Calculated properties

Compound; Symmetry; Functional; Volume [Å³/atom]
tetragonal Zr4PtAg; P4/mmm; PBEsol; 20